Mn2Co8AlIn5 (space group P2/m)
functional: HISS
magnetic moment: 1.4 μB per atom

monoclinic Mo2SSe2Te (space group No. 8), nanosheet, 3 layers
functional: r²SCAN+D3(BJ)
cleavage energy: 0.5 J/m²

tetragonal Cs2CaF4 (space group No. 139), (001) facet, 7.4 Å film
functional: PBEsol
ionization energy: 6.0 eV

Pr2O2Te (space group I4/mmm)
functional: MS-B86bl
density of states within about 0.4 eV of the Fermi level: 1.182 states/eV per atom
spin polarisation near the Fermi level: 99.81 %
largest spin moment on one atom: 1.886 μB

rhombohedral La2Pd6P (space group No. 166), (0001) facet, 11.3 Å film
functional: r2SCAN
density of states within about 0.2 eV of the Fermi level: 0.344 states/eV per atom

KTlO2 (space group R-3m), (11-20) surface, 5.2 Å film
functional: r2SCAN
ionization energy: 4.8 eV

monoclinic YLuZn2P2O2 (space group No. 10)
functional: r2SCAN
electron effective mass: 0.39 electron masses

anti-ReO3 copper nitride, substitutional Si impurity at the N site (SiN), 11.1% Si
functional: r2SCAN
lattice constant a: 3.846 Å
mean distance from the doped site to its 6 nearest neighbours: 2.215 Å
change in volume per atom: 3.696 %